Computed values

The (100) surface plane of monoclinic TiWSi4 (space group C2/m) (13.6 Å film) was studied in DFT-PBEsol, where its work function equals 4.58 eV.
The (001) surface plane of triclinic Nb4Ru5Ir (space group P-1) (12.2 Å film) was studied in DFT-HSE06, where its calculated band gap equals 0.00 eV.
Within DFT-PBEsol, the (101) surface plane of scheelite-type yttrium orthovanadate (9.1 Å film) is found to have an ionization energy of 6.49 eV.
The (110) surface plane of tetragonal Ti5Ru4Al (space group P4/mmm) (8.7 Å film) was studied in HISS, where its work function equals 4.78 eV.
triclinic HfW3C4 (space group P-1) was studied in DFT-HSE06, where its density of states within about 0.4 eV of the Fermi level equals 0.281 states/eV per atom.
A neutral Si monovacancy (VSi) in hexagonal YAuSi (space group P6_3/mmc) (24-atom cell) was studied in DFT-PBEsol, where its density of states within about 0.4 eV of the Fermi level equals 0.483 states/eV per atom.
Within DFT-PBEsol, the (010) surface plane of orthorhombic Au3In4Sb2 (space group Immm) (7.0 Å film) (remark: doubtful: the cell's symmetry or starting geometry may have kept it from a lower structure) is found to have a density of states within about 0.2 eV of the Fermi level of 0.438 states/eV per atom.
Hf2Zr2GaSi (space group C2) was studied in PET-MAD-S 1.6 (machine-learned potential), where its transverse speed of sound in a polycrystal equals 2.777 km/s and its elastic Debye temperature equals 339.7 K.
Au substituting for In in corundum-type In2O3 (space group R-3c) (25% Au) was studied in DFT-PBEsol (remark: doubtful), where its calculated widest gap near the Fermi level equals 0.595 eV. When undoped In2O3 (corundum (α), R-3c) is measured, the optical gap is 3.7 eV.
Neutral Se on the Y site (SeY) (next to 3 S and 3 Se) in triclinic Y6Se2S3 (space group P-1) (33-atom cell, from the pure elements) was studied in SevenNet-l3i5 (machine-learned potential), where its formation energy equals 2.43 eV.
A Ga dopant on a B site (GaB) (7-fold site) in rhombohedral NiB4 (space group R-3m) (1 in 52) was studied in DFT-r2SCAN, where its lattice constant a equals 2.925 Å, its lattice constant c equals 15.00 Å, its mean distance from the doped site to its 7 nearest neighbours equals 2.190 Å and its change in volume per atom equals 1.929 %.
Neutral Al on the In site (AlIn) in trigonal La6In2Al (space group P31m) (27-atom cell, from the pure elements) was studied in DFT-PBEsol, where its formation energy equals 0.43 eV.
A neutral Ca monovacancy (VCa) in cubic Ca6GeO8 (space group Fm-3m) (30-atom cell, from the pure elements) was studied in SevenNet-0 (machine-learned potential), where its formation energy equals 7.95 eV.
An As dopant on a Si site (AsSi) in cubic FeSi (iron monosilicide) (space group Pm-3m) (1 in 16) was studied in MS-PBEl (remark: doubtful: it includes the strain energy of another functional's geometry), where its substitution energy equals 2.06 eV.
Neutral Al on the Ca site (AlCa) in orthorhombic CaAuAl (space group Pnma) (24-atom cell, from the pure elements) was studied in DFT-PBEsol, where its formation energy equals 1.48 eV.
Within DFT-r2SCAN, the (110) surface plane of D03 Ta3W (6.9 Å film) is found to have a work function of 4.87 eV.
Within SG4, triclinic Y9Cu2Pd22Au3 (space group P1) (middle pair) is found to have a density of states within about 0.4 eV of the Fermi level of 0.461 states/eV per atom.
Within rev-vdW-DF2, a Sb dopant on a Sn site (SbSn) in trigonal La3RhAl3Sn2 (space group P31m) (1 in 6) (remark: doubtful: it includes the strain energy of another functional's geometry) is found to have a substitution energy of -0.45 eV.
Within HISS, tetragonal Ni2HfGe2 (space group I4/mmm) is found to have a calculated band gap of 0.00 eV.
Within DFT (LDA), the (110) surface plane of Heusler TiNi2Ga (space group Fm-3m) (8.2 Å film) is found to have a density of states within about 0.2 eV of the Fermi level of 0.744 states/eV per atom.
Within DFT-r2SCAN, the (001) surface plane of cubic V4SiSe8 (space group F-43m) (10.0 Å film) is found to have a density of states within about 0.2 eV of the Fermi level of 0.161 states/eV per atom, a spin polarisation near the Fermi level of 77.78 % and a largest spin moment on one atom of 2.045 μB.
A (10-10) thin film of CoPt (about 9 Å thick) was studied in DFT-HSE06, where its work function equals 5.17 eV.
The (001) surface plane of trirutile-type nickel tantalate (9.0 Å film) was studied in DFT-HSE06, where its surface energy equals 2.24 J/m2.
Within DFT-PBEsol, the (10-11) surface plane of hexagonal In (indium) (space group P6_3/m) (8.2 Å film) is found to have a mean distance to the nearest neighbour of 3.041 Å, a distance between the film's outermost nuclei of 7.837 Å and a shortest distance between two atoms of 2.969 Å.
A neutral Pd monovacancy (VPd) in trigonal PdAuSnBi (space group P3m1) (36-atom cell, from the pure elements) was studied in DFT-r2SCAN, where its formation energy equals 0.75 eV.
An O dopant on a N site (ON) (site 3 of 8) in monoclinic Sc3InAl4N8 (space group Pm) (4.17% O) was studied in DD-r²SCANH, where its calculated widest gap near the Fermi level equals 2.327 eV, its calculated gap between filled and empty levels equals 1.149 eV, its net spin moment of the cell equals 0.998 μB and its largest spin moment on one atom equals 0.258 μB.
Within DFT-PBEsol, the (11-20) surface plane of rhombohedral CoCuSn4 (space group R-3m) (4.4 Å film) is found to have a density of states within about 0.2 eV of the Fermi level of 0.767 states/eV per atom.
Within DFT-HSE06, keutschite (AgCu2AsS4) is found to have a calculated widest gap near the Fermi level of 1.203 eV and a calculated gap between filled and empty levels of 1.203 eV.
Within r²SCAN+SOC, a neutral Ta-on-Cu antisite in TaIr2Cu (space group P4/mmm) (32-atom cell) is found to have a density of states within about 0.4 eV of the Fermi level of 0.414 states/eV per atom.
Hf3Ir3Co3Al2In (space group Imm2) was studied in BLYP (remark: doubtful: it includes the strain energy of another functional's geometry), where its energy of mixing from HfIrCoAl and HfIrCoIn in the F-43m structure equals 1.779 meV/atom.
The (001) surface plane of cubic YGaF6 (space group Fm-3m) (4.1 Å film) was studied in DFT-HSE06, where its mean distance to the nearest neighbour equals 1.916 Å, its distance between the film's outermost nuclei equals 3.536 Å and its shortest distance between two atoms equals 1.768 Å.
The (100) surface plane of tetragonal CaGa2SiN4 (space group I-42m) (9.8 Å film) was studied in DFT (LDA) (remark: doubtful: it includes the strain energy of another functional's geometry), where its surface energy equals 2.54 J/m2.